Calculated properties

| Crystal | Symmetry | Functional | Result |
|---|---|---|---|
| Zn3Pt12Rh | P4/mmm | DFT (r2SCAN) | magnetization M 0.0 μ_B/atom |
| Ti4AsPN2 | P-6m2 | DFT (r2SCAN) | Ti–N nearest-neighbor distance 2.13 angstrom; Ti–P nearest-neighbor distance 2.49 angstrom; Ti–As nearest-neighbor distance 2.59 angstrom |